Simulation summary

When Si on In's site next to interstitial H in CuAu-I ordered InGaAs2 [P-4m2] (In and Ga in alternate (001) planes (the real alloy is mostly random), charge 0, Cs symmetry) is calculated with r²SCAN, the defect bond length d_H-Si from a single-k-point calculation in the 64-site supercell is 1.517 Å and the net integrated spin magnetization is 0 μB.